DFT results

Ca<sub>5</sub>MnO<sub>6</sub> (C2/m, No. 12) by r2SCAN+U => effective electron mass at 12° to the ab-plane normal 0.63 m0, m<sub>e</sub>* perpendicular to that axis 0.73 m0
Sr<sub>8</sub>AgBi<sub>5</sub> (I-4, No. 82) by r2SCAN+rVV10 => effective mass of electrons in the (001) plane 2.0 m0, conduction-band effective mass along c 3.0 m0
C<sub>12</sub>H<sub>16</sub>N<sub>2</sub>O<sub>4</sub>Se (C2, No. 5) by r2SCAN+rVV10 => b-axis electron effective mass 1.5 m0, electron m* at 2° relative to the c axis 1.9 m0, CB effective mass m<sub>e</sub>* at 2° from the a* direction 10 m0
SrGeS<sub>2</sub> (Pmc2<sub>1</sub>, No. 26) by r2SCAN => b-axis electron effective mass 0.30 m0, m<sub>e</sub>* along a 0.50 m0, conduction-band effective mass along c 0.52 m0
C<sub>15</sub>H<sub>13</sub>ClN<sub>2</sub>O (P2<sub>1</sub>, No. 4) by r2SCAN+rVV10 => effective electron mass at 15° to the ab-plane normal 6.8 m0, b-axis electron effective mass 8.8 m0, effective electron mass at 15° to the a direction 35 m0
BiScIn<sub>2</sub>S<sub>6</sub> (P2<sub>1</sub>/m, No. 11) by r2SCAN+rVV10 => effective electron mass at 8° to the a direction 0.46 m0, b-axis electron effective mass 0.85 m0, effective electron mass at 8° to the ab-plane normal 2.0 m0
C<sub>4</sub>H<sub>10</sub>N<sub>2</sub> (P2<sub>1</sub>/c, No. 14) by r2SCAN+rVV10 => effective electron mass at 18° to the ab-plane normal 2.1 m0, effective electron mass at 18° to the a direction 2.6 m0, b-axis electron effective mass 4.5 m0
Ag<sub>5</sub>Al<sub>2</sub>F<sub>12</sub> (C2/m, No. 12) by r2SCAN => m<sub>e</sub>* along a 4.8 m0, b-axis electron effective mass 9.4 m0